Computed values

HLE17 gives Ca₆HfO₈ in Fm3̄m a theoretical Eg of 4.9 eV. AM05 gives silver(II) fluoride (AgF₂) in P2₁/c a density of states within about 0.2 eV of the Fermi energy of 0.445 states/eV per atom. PET-OMat-S (machine-learned potential) predicts that Mg2CdHgZn2Te6 in P2 has a V/N of 30 Å3/atom. WC predicts that Hf₂ScN in P6₃/mmc (+2.4% strain applied along the [112̄0] axis) has a density of states within about 0.2 eV of the Fermi energy of 1.022 states/eV per atom. HSE12s+SOC gives Hf₂CB in I4₁/amd a theoretical Eg of 0.0 eV. HSE06 hybrid DFT predicts that CsYS₂ in P6₃/mmc has a theoretical minimum direct band gap of 3.807 eV. DFT-LDA predicts that Ge₃Si₂C₃ in Fmm2 has a V/N of 13 Å3/atom. SOGGA predicts that SnGeSi2O8 in P2/m has a V/N of 9 Å3/atom.